the reaction Al(acac)(CH3)2* → Al(acac)(CH3)* + CH3* on Mo(111) (acac: acetylacetonate) was studied in r2SCAN+rVV10//rev-vdW-DF2 (remark: this method puts whole depositions too far uphill), where its energy change of the surface reaction, each species adsorbed on its own equals -0.77 eV.
The reaction AsH2* + H* → AsH* + H2(g) (elimination from an adsorbed fragment; the group's H leaves with the other site's H) at two bonded surface atoms (Si-AsH2 and Si-H) on otherwise H-passivated Si(110) surface (cell area 1.25 nm²) was studied in rev-vdW-DF2//r2SCAN+rVV10 (remark: not checked against measurements; the path's product lies well above the lowest), where its reaction energy ΔE with the products at infinite separation equals 2.01 eV, its reaction energy (to the adsorbed products, before desorption) equals 1.96 eV and its gaseous product desorption energy equals 0.05 eV.
The reaction Si-CH3 + H2 → Si-H + CH4 of one molecule with one Si-CH3 bond in amorphous porous organosilicate (SiCOH) with a 2:3 molar ratio of methyl groups to silicon (Si27C18O45H54 structural model) (attack at the Si of one SiO3C1 unit, 1.84 Å bond picked for low saddle-point energy, leaving C attached to 3 H and 1 Si at 110°, 111° and 111° to this bond) was studied in r2SCAN on r2SCAN+rVV10 geometries (remark: the same calculation in r2SCAN+rVV10 missed its lab check on reaction energies; the glass is a bond-switching model), where its overall reaction energy from the separated molecule and glass to the reacted glass and gaseous by-product (negative if exothermic) equals -0.19 eV.
Al(CH3)2Br(ads) → Al(CH3)2(ads) + Br(ads) on Al-terminated Al3Ta(110) was studied in rev-vdW-DF2 (remark: this method puts whole depositions too far uphill), where its energy change of the surface reaction, each species adsorbed on its own equals 0.35 eV.
Within optB88-vdW//rev-vdW-DF2, H atom transfer from adsorbed Si3H8 to the Si-terminated C54-TiSi2(111) surface, leaving SiH3SiHSiH3* (remark: not checked against measurements) is found to have an energy change of the surface reaction, each species adsorbed on its own of -0.44 eV.
the reaction Cu(P(CH3)3)(acac)* + H* → Cu(P(CH3)3)* + Hacac* on Al-terminated θ-CuAl2(001) (Hacac: acetylacetone (enol), acac: acetylacetonate) was studied in rev-vdW-DF2 (remark: this method puts whole depositions too far uphill; a bond is so stretched that an adsorbate may be little more than its pieces), where its energy change of the surface reaction, each species adsorbed on its own equals 0.15 eV.
the decomposition of surface-bound SiBr3N(CH3)2 to surface-bound N(CH3)2 and SiBr3 on silicon-terminated NbSi2(10-12) was studied in RPBE//rev-vdW-DF2 (remark: not checked against measurements), where its energy change of the surface reaction, each species adsorbed on its own equals -0.93 eV.
Within r2SCAN+rVV10, the reaction Ru(tmm)(CO)3 → Ru(CO)3* + tmm* (Ru(tmm)(CO)3 = tricarbonyl(trimethylenemethane)ruthenium) at a full inhibitor layer of 2,2,6,6-tetramethyl-3,5-heptanedione (enol) (bound by Hthd → C11H19O2* + ½ H2; 1.3 per nm²) on bare Cu(111) (1.48 nm² cell) (remark: not checked against measurements; the inhibitors move aside, over an unknown barrier) is found to have an adsorbed-product state energy with respect to the isolated reactants of -1.38 eV.
Within HSE06-D3(BJ)//r2SCAN+rVV10, the etch step *NH + HCl(g) → Cl (on 1 Ga) + *NH-H (HCl splitting its H-Cl bond) on OH/H-terminated GaN(10-10) (one OH per surface Ga, one H per surface N) (cell area 0.99 nm²) (remark: not checked against measurements) is found to have an energy change on forming the product from the separated reactants of 0.88 eV.
the reaction CH3CH(CH3)NCCH3* → CH3C(CH3)NCCH3* + H* on Si-terminated CoSi2(111) was studied in r2SCAN+rVV10//rev-vdW-DF2 (remark: not checked against measurements), where its energy change of the surface reaction, each species adsorbed on its own equals 0.62 eV.
Within optB88-vdW//rev-vdW-DF2, the dissociation of adsorbed 1,3-cyclohexadiene into adsorbed cyclo[CH2CHCHCHCHCH] and adsorbed H on Ir(111) (chd: 1,3-cyclohexadiene) (remark: not checked against measurements) is found to have an energy change of the surface reaction, each species adsorbed on its own of -0.42 eV.
Within optB88-vdW//r2SCAN+rVV10, the reaction [C4H9S]* + MoO2Cl2 → Cl* + [C4H9S]MoO2Cl at a full inhibitor layer of butanethiol (bound by BuSH + OH* → C4H9S* + H2O; 4.1 per nm²), less one molecule per cell, on amorphous WO3 slab with a surface OH density of 4.1 per nm², modeling the native oxide on tungsten (surface cell area 1.46 nm²) (remark: not checked against measurements; one patch of a glass that a learned potential made; other bonds change too; the separated products may be too high) is found to have an overall energy change of reaction from isolated reactants to isolated products of 0.42 eV.
The etch step (*Si)Ge(OH)3 + H2O(g) → *SiH + Ge(OH)4(g) (H2O breaking the last Ge-Si back bond; once the site has reacted with 2 H2O) on Si0.5Ge0.5(100)-(2×1), with one H on each dimer atom (at the Ge that starts bonded to O at 1.78, O at 1.79, O at 1.80 and Si at 2.39 Å, whose 2.39 Å bond breaks, 1.22 nm² cell) was studied in RPBE//r2SCAN+rVV10 (remark: not checked against measurements; may include the relief of strain in an etched pit; one random arrangement of the alloy), where its relative energy of the separated products (separated reactants = 0) equals -0.51 eV, its reaction energy ΔE_r (free reactants to adsorbed products, desorption excluded) equals -0.20 eV and its desorption energy of the gas-phase product equals -0.31 eV.
Within r2SCAN+rVV10, the reaction Mo(NtBu)2(NMe2)2 → Mo(NtBu)2(NMe2)* + NMe2* (Mo(NtBu)2(NMe2)2 = bis(tert-butylimido)bis(dimethylamido)molybdenum) at a full inhibitor layer of trimethoxy(propyl)silane (bound by Si(nPr)(OMe)3 → SiC5H13O2* + CH2O* + ½ H2; 2.0 per nm²) on bare W(110) (1.48 nm² cell) (remark: not checked against measurements; a product has no bond to the surface, and might desorb; the inhibitors move aside, over an unknown barrier) is found to have an adsorbed-product state energy with respect to the isolated reactants of 0.78 eV.
SiF2I(ads) → SiF2(ads) + I(ads) on Si-terminated NiSi2(111) was studied in rev-vdW-DF2 (remark: not checked against measurements), where its energy change of the surface reaction, each species adsorbed on its own equals 0.03 eV.
Within optB88-vdW//rev-vdW-DF2, the reaction Si3H8* + F* → SiH3SiH2SiH2* + HF* on Ru/Si-terminated CsCl-type RuSi(110) (remark: not checked against measurements; an adsorbate has partly split) is found to have an energy change of the surface reaction, each species adsorbed on its own of 1.15 eV.
Within r2SCAN+rVV10//rev-vdW-DF2, the reaction CHCHCO* + O* → CCHCO* + OH* on the Ni(111) surface (remark: not checked against measurements) is found to have an energy change of the surface reaction, each species adsorbed on its own of 0.16 eV.
Within optB88-vdW//rev-vdW-DF2, the reaction Ni(iPr-dad)2* → Ni(iPr-dad)* + iPr-dad* on Ni-terminated δ-Ni2Si(100) (axes b < a < c) (iPr-dad: 1,4-diisopropyl-1,4-diazabutadiene) (remark: this method puts whole depositions too far uphill) is found to have an energy change of the surface reaction, each species adsorbed on its own of -2.04 eV.
The reaction Si-F + HBr → Si-Br + HF of one molecule with one Si-F bond in fluorine-doped silicate glass (SiOF) with 7 at% F (Si36F8O68 supercell) (at one typical bond of length 1.58 Å, where the Si under attack is bound to F at 1.58 Å and three O at 1.60, 1.60 and 1.63 Å, and the departing F to 1 Si) was studied in rev-vdW-DF2 on r2SCAN+rVV10 geometries (remark: the same calculation in r2SCAN+rVV10 missed its lab check on reaction energies; the glass is a bond-switching model), where its overall reaction energy from the separated molecule and glass to the reacted glass and gaseous by-product (negative if exothermic) equals 0.72 eV.
decomposition of adsorbed Rh(CH3)Cl2 to adsorbed RhCl2 and adsorbed CH3 on the Rh(111) surface was studied in RPBE//rev-vdW-DF2 (remark: this method puts whole depositions too far uphill), where its energy change of the surface reaction, each species adsorbed on its own equals 0.02 eV.
The reaction N-H* + Ru(EtCp)2 → N-Ru(EtCp)* + EtCpH (Ru(EtCp)2 = bis(ethylcyclopentadienyl)ruthenium) at a full inhibitor layer of methanesulfonic acid (bound by MeSO3H + NH2* → CH3SO3* + NH3; 3.4 per nm²), less one molecule per cell, on amorphous Si3N4 with 4.3 NH2 and 4.3 NH per nm² (1.16 nm² cell) was studied in ωB97M-V//r2SCAN+rVV10 (remark: not checked against measurements; its edge-sharing tetrahedra may be unusually reactive; one patch of a glass that a learned potential made; the slab has a lower form), where its adsorbed-product state energy with respect to the isolated reactants equals 1.23 eV.
the dissociation of adsorbed RuF2 into adsorbed RuF and F on Ru(0001) was studied in optB88-vdW//rev-vdW-DF2 (remark: this method puts whole depositions too far uphill), where its energy change of the surface reaction, each species adsorbed on its own equals -0.41 eV.
the reaction Mo(CH3C(CH2)(CH3)N)((CH3)3CN)(N(CH3)2)2* → Mo((CH3)3CN)(N(CH3)2)2* + CH3C(CH2)(CH3)N* on Si-terminated Mo3Si(110) was studied in r2SCAN+rVV10//rev-vdW-DF2 (remark: this method puts whole depositions too far uphill), where its energy change of the surface reaction, each species adsorbed on its own equals -0.37 eV.
The reaction [C6H5S]* + Ru(tmm)(CO)3 → [C6H5S]Ru(tmm)(CO)2* + CO (Ru(tmm)(CO)3 = tricarbonyl(trimethylenemethane)ruthenium) at a full inhibitor layer of benzenethiol (bound by PhSH → C6H5S* + ½ H2; 2.8 per nm²) on bare TiN(100) (1.78 nm² cell) was studied in r2SCAN+rVV10 (remark: not checked against measurements; the separated products may be too high), where its overall energy change of reaction from isolated reactants to isolated products equals 0.85 eV.
the reaction Ti(CH3CH(CH2)CH3)(CH3)Cl2* → Ti(CH3)Cl2* + CH3CH(CH2)CH3* on Al-terminated Al3Ti(110) was studied in r2SCAN+rVV10//rev-vdW-DF2 (remark: this method puts whole depositions too far uphill; may include the slab's own magnetism), where its energy change of the surface reaction, each species adsorbed on its own equals 0.17 eV.
Within r2SCAN+rVV10//rev-vdW-DF2, the reaction Ni(Me-amd)2* → Ni(CH3NC(CH3)NCH2)(Me-amd)* + H* on Ni/Si-terminated NiSi(111) (Me-amd: N,N'-dimethylacetamidinate) (remark: this method puts whole depositions too far uphill) is found to have an energy change of the surface reaction, each species adsorbed on its own of -1.19 eV.
the reaction NH* + O* → OH* + N* on Si-terminated tetragonal WSi2(112) was studied in optB88-vdW//rev-vdW-DF2 (remark: not checked against measurements; the surface itself rearranges), where its energy change of the surface reaction, each species adsorbed on its own equals 0.02 eV.
The reaction O-H* + SiMe2(nOct)(NMe2) → O-SiMe2(nOct)* + HNMe2 (SiMe2(nOct)(NMe2) = (dimethylamino)dimethyl(octyl)silane) on amorphous SiO2 with 4.1 OH per nm² (2.90 nm² cell) was studied in HSE06-D3(BJ)//r2SCAN+rVV10 (remark: not checked against measurements; one patch of a glass that a learned potential made; the gaseous product is hardly bound there; the slab has a lower form), where its adsorbed-product state energy with respect to the isolated reactants equals -0.72 eV.
Within ωB97M-V//r2SCAN+rVV10, the etch step HCl(g) → Cl (on 2 Sr) + H (on 1 O) (HCl splitting its H-Cl bond, starting over Sr and O) on tetragonal SrTiO3(001) exposing a bare SrO surface plane (1.21 nm² supercell) (remark: not checked against measurements) is found to have an energy of the product relative to the separated reactants of -2.73 eV.
The reaction MoCl5 → MoCl4* + Cl* at a full inhibitor layer of isopropanol (bound by iPrOH + OH* → C3H7O* + H2O; 3.6 per nm²), less one molecule per cell, on a-Al2O3 slab with 7.2 surface OH per nm² (surface cell area 1.11 nm²) was studied in optB88-vdW//r2SCAN+rVV10 (remark: not checked against measurements; a product has no bond to the surface, and might desorb; a surface atom is drawn up, over an unknown barrier; one patch of a glass that a learned potential made; other bonds change too; the slab has a lower form), where its adsorbed-product state energy with respect to the isolated reactants equals -1.83 eV.
Within r2SCAN+rVV10, the reaction Al (adatom) + Si (top layer) → Al (top layer) + Si (adatom) (an adatom's exchange into the top layer) on clean Si0.5Ge0.5(001)-(2×1) surface, pseudomorphically strained to Si (−2.0% strain) (2.36 nm² supercell) (remark: not checked against measurements; one random arrangement of the alloy) is found to have a reaction energy (ΔE_rxn) of 0.57 eV and a ΔE to the best-site product found of 0.31 eV.
The reaction Si-O + NH3 → Si-NH2 + H-O of one molecule with one Si-O bond in Si28B6P4O75 model of BPSG with three B and two P for every 14 Si (scission of a representative 1.64 Å bond, with 4 O around the attacked silicon and 2 Si subtending 128° at the leaving oxygen) was studied in PBE0-D3(BJ) on r2SCAN+rVV10 geometries (remark: the same calculation in r2SCAN+rVV10 missed its lab check on reaction energies; the glass is a bond-switching model), where its overall reaction energy from the free gas molecule and guest-free glass to the product (negative if downhill) equals 0.75 eV.